Q: What does DFT-r2SCAN give for C49 HfSi2(100) surface (d_slab = 5.5 Å) (remark: doubtful: it includes the strain energy of another functional's geometry)?
A: The surface energy is 2.13 J/m².

Q: What does DFT-r2SCAN give for VHfO4(110) surface (space group I41md, tetragonal) (d_slab = 7.1 Å) (remark: doubtful: it includes the strain energy of another functional's geometry)?
A: The surface energy is 1.01 J/m².

Q: What does MACE-MPA-0 (machine-learned potential) give for FeNi(10-10) surface (space group R-3m, rhombohedral) (d_slab = 5.0 Å)?
A: The surface energy is 2.23 J/m².

Q: What does DFT-PBEsol give for Sn2CuAu(11-20) surface (space group P-3m1, trigonal) (d_slab = 4.2 Å)?
A: The surface energy is 0.83 J/m².

Task: estimate the revPBE result for AgAu(11-20) surface (space group R-3m, rhombohedral) (d_slab = 7.3 Å) (remark: doubtful: it includes the strain energy of another functional's geometry).
Answer: surface energy 0.73 J/m²

Task: estimate the DFT-PBEsol result for PdPtFe2(110) surface (space group Pmmm, orthorhombic) (d_slab = 8.7 Å).
Answer: surface energy 2.07 J/m²

Q: What does DFT-PBE give for SnPd(010) surface (space group Pnma, orthorhombic) (d_slab = 5.9 Å) (remark: doubtful: it includes the strain energy of another functional's geometry)?
A: The surface energy is 1.04 J/m².

Q: What does DFT-PBEsol give for Pt2CoFe(110) surface (space group Pmmm, orthorhombic) (d_slab = 8.8 Å) (remark: doubtful: it includes the strain energy of another functional's geometry)?
A: The surface energy is 2.08 J/m².

Task: estimate the DFT-PBEsol result for Ni2LaGe2(100) surface (space group I4/mmm, tetragonal) (d_slab = 6.2 Å).
Answer: surface energy 1.49 J/m²

Q: What does DFT-PBE give for NiCoSi2(110) surface (space group Pmm2, orthorhombic) (d_slab = 6.6 Å)?
A: The surface energy is 1.25 J/m².

Q: What does PET-OMat-S (machine-learned potential) give for NiAs-type NiTe(11-20) surface (d_slab = 7.9 Å)?
A: The surface energy is 0.48 J/m².

Q: What does DFT-PBEsol give for Y2C electride(11-20) surface (d_slab = 8.9 Å)?
A: The surface energy is 1.42 J/m².

Q: What does PBE+D4 give for AlN(110) surface (space group Fm-3m, cubic) (d_slab = 4.3 Å) (remark: doubtful: it includes the strain energy of another functional's geometry)?
A: The surface energy is 4.09 J/m².

Task: estimate the PET-MAD-S 1.6 (machine-learned potential) result for the (11-20) surface of InAlN2 (space group R3m) (5.0 Å film).
Answer: surface energy 1.72 J/m²

Q: What does SevenNet-0 (machine-learned potential) give for NbTaLi2O6(11-20) surface (space group R-3, rhombohedral) (d_slab = 10.4 Å) (remark: doubtful: the cells may differ in a second way, such as a distortion that only some of them made, so their differences needn't come from the stated change)?
A: The surface energy is 0.81 J/m².

Task: estimate the DFT-PBE result for ZnAgMg2(110) surface (space group Fm-3m, cubic) (d_slab = 11.7 Å).
Answer: surface energy 0.73 J/m²